{"compound": "BiSrNaF6", "space_group": "No. 143", "method": "G0W0@r2SCAN (with r2SCAN's spin-orbit coupling added)", "calculated direct bandgap E_g,dir (G0W0 with SOC) [eV]": 7.56, "calculated minimum direct gap minus fundamental gap from G0W0 with spin-orbit coupling [eV]": 0.48}